| formula | system | functional | remark | quadrupole coupling C_Q of ¹⁷O [MHz] |
|---|---|---|---|---|
| amorphous form of InGaZnO<sub>4</sub> | O atom (bonded to 1 In, 2 Ga and 1 Zn; 2.70 Å from the defect) at interstitial H (charge -1; as H on metal; nearest metals Ga at 1.6 Å, Zn at 1.8 Å, Ga at 2.9 Å, In at 3.0 Å and Ga at 3.2 Å) | LAK on r2SCAN geometries | such values missed their lab check; a learned potential made the glass; usually not the lowest form at this charge | -2.41 |